DFT results

RPBE on r²SCAN geometries gives Sc on Pt's site at the top of the slip by 1/6[11-2] on (111) in Pt [Fm-3m] (remark: not checked against measurements) a segregation energy at the site closest to the fault plane (negative = bound) of -0.071 eV and a segregation energy at the lowest-energy site near the fault (negative = bound) of -0.111 eV.
r²SCAN+rVV10 gives the reaction [C5H7O2]* + Mo(C6H6)2 → [C5H7O2]Mo(C6H6)* + C6H6 at a full inhibitor layer of acetylacetone (enol) (bound by Hacac + OH* → C5H7O2* + H2O; 3.6 per nm²), less one molecule per cell, on amorphous Al2O3 with 7.2 OH per nm² (1.11 nm² cell) (remark: an unconfirmed saddle; one patch of a glass that a learned potential made; the slab has a lower form) a reacting Mo-O distance at the transition state of 2.10 Å, a reacting Mo-C distance at the transition state, shortest of 6 of 2.27 Å and a longest reacting Mo–C distance at the TS (of 6) of 2.86 Å.
r²SCAN + Boltzmann transport with a constant mean free path predicts that BaAg [Pnma] (r²SCAN geometry, b < c < a setting) (remark: this method missed its lab check; the mean Hall coefficient's sign depends on the scattering that is assumed; the bands' parts of the mean Hall coefficient nearly cancel, so unequal scattering could change even its sign) has an ordinary R_H (B ∥ a, B → 0, 295 K) of -0.077 ×10⁻¹⁰ m³/C, an ordinary Hall coefficient R_0 at 295 K in a weak field parallel to b (negative for electron-like carriers) of -6.11 ×10⁻¹⁰ m³/C, an ordinary Hall coefficient R_0 in the low-field limit (T = 295 K, H ∥ c, negative for electrons) of 0.189 ×10⁻¹⁰ m³/C and a direction-averaged ordinary low-field Hall coefficient R_H at 295 K (negative for electrons) of -2.00 ×10⁻¹⁰ m³/C.
ωB97M-V//ωB97X-D3(BJ) predicts that the gas-phase dissociation SnH2(NHMe2)⁺ → SnH2 + HNMe2⁺ (remark: not checked against measurements) has a fragmentation energy at 0 K of 2.14 eV.
rev-vdW-DF2 predicts that OSiO* on Rh(111) (remark: this method missed its lab check) has a formation energy taking H2O(g), SiH4(g) and H2(g) as reference states of -1.30 eV.
DFT-LDA predicts that Ge-doped wurtzite ZnO with Ge on 4.17% of cation sites and charge-compensating vacancies on 4.17% of cation sites (cell and ions relaxed to zero stress, one Zn44Ge2O48 SQS cell, single ferroelectric domain) (remark: the same calculation in r2SCAN+rVV10 missed its lab check) has a piezoelectric strain coefficient d33 of 12.8 pm/V, a piezoelectric strain coefficient d31 of -6.5 pm/V, a piezoelectric strain coefficient d15 of -14.0 pm/V and a substrate-clamped piezoelectric response d33,f along c of 6.33 pm/V.
GGA-PBEsol predicts that Y- and Nb-codoped o-HfO2 (Pca2₁), Y at 6.25% and Nb at 6.25% of the cation sublattice ((001) film, biaxial strain ε = 0%, one quasi-random cation arrangement in a Hf28Y2Nb2O64 cell) (remark: not checked against measurements) has a lattice parameter a of 5.236 Å, a b-axis lattice parameter of 5.029 Å and a unit-cell dimension along the c axis of 5.054 Å.
r²SCAN+rVV10 predicts that the reaction HCl(g) → HCl(surface, split or whole) on AlN(10-10), with one OH on each top Al and one H on each top N, after adsorbing 8.6 HCl per nm² (0.93 nm^2 surface supercell) (remark: not checked against measurements; a rebuilt layer, which a real surface needn't reach; the starting surface has a lower form) has a mean reaction energy between zero coverage and this coverage of -1.12 eV and an average reaction energy from 6.5 per nm² to this coverage of -0.62 eV.
PBE0-D3(BJ)//ωB97X-D3(BJ) predicts that gaseous ScOCl (name: chlorooxoscandium) (remark: not checked against measurements) has an ionisation energy (vertical) of 9.99 eV, an IE_ad of 9.50 eV, a VEA of 1.29 eV, an adiabatic electron affinity E_ea of 1.38 eV and a negative-ion vertical detachment energy of 1.46 eV.
r²SCAN+rVV10 predicts that the reaction O-[C3H7Cl2Si]* + Hf(NMe2)4 → O-Hf(NMe2)3* + [C3H7Cl2Si]NMe2* (Hf(NMe2)4 = tetrakis(dimethylamido)hafnium) at a full inhibitor layer of trichloro(propyl)silane (bound by Si(nPr)Cl3 + H* → SiC3H7Cl2* + HCl; 2.5 per nm²), less one molecule per cell, on amorphous HfO2 with 6.7 OH per nm² (1.19 nm² cell) (remark: not checked against measurements; one patch of a glass that a learned potential made) has a reaction energy from the separated reactants to the adsorbed products of -0.92 eV.
LAK on r²SCAN geometries gives an O atom (neighbours Ga at 2.00 Å (which has 5 O), Zn at 2.10 Å (4 O), In at 2.14 Å (5 O), In at 2.43 Å (6 O); 1.91 Å from the defect) at an O vacancy (charge +2; the missing O was bonded to 2 In and 2 Ga; nearest metals Ga at 2.0 Å, Ga at 2.3 Å, In at 2.5 Å, In at 2.5 Å and Ga at 3.0 Å) in a-InGaZnO4 (cooling rate 3 K/ps) (remark: such values missed their lab check; a learned potential made the glass) a ¹⁷O NMR quadrupolar coupling parameter C_Q of 2.03 MHz and a η_Q of 0.41.
HSE06 on r²SCAN geometries predicts that a Ga atom (neighbours O at 1.85, 1.90, 1.93, 1.96 and 2.13 Å; nearest metal Ga at 2.78 Å; 4.44 Å from the defect) at an O vacancy (charge +1; the missing O was bonded to 2 Ga; nearest metals Ga at 1.8 Å, Ga at 1.9 Å, Ga at 2.6 Å, Ga at 3.6 Å and Ga at 3.6 Å) in Ga2O3 in the amorphous state (remark: not checked against measurements; a learned potential made the glass; the structure isn't a minimum in HSE06; this method's Ga and In couplings were 30 to 70% too small in two measured radicals; the isotropic part lacks core polarization; this form is never the stable one in HSE06) has a ⁶⁹Ga isotropic HFC constant of 39.9 MHz, a ⁶⁹Ga hyperfine tensor principal component with the smallest absolute value of 38.6 MHz, a ⁶⁹Ga HFC tensor principal value of intermediate magnitude of 39.0 MHz and a ⁶⁹Ga hyperfine principal value (largest in magnitude) of 41.9 MHz.